Crystal & Symmetry & Theory & V/N [Å³/atom] \\
\hline
Hf3ZrFe4 & P4/mmm & DFT (r2SCAN) & 15 \\